First-principles data

A complex of C replacing O and Si replacing Zr (C_O–Si_Zr) in m-ZrO2 (charge -1, spin 1/2, on the O site with 4 Zr at a mean 2.21 Å, about C1 symmetry, nucleus: Zr with 6 O at 2.07 to 2.31 Å and 1 C at 2.57 Å, 2.57 Å from the atom with the most spin) was studied in DD-PBE0 on HSE06 geometries (remark: this charge is never the stable one; the isotropic part is numerically unsure by about 3 MHz; the isotropic part lacks core polarization), where its a_iso(⁹¹Zr) equals -11.9 MHz.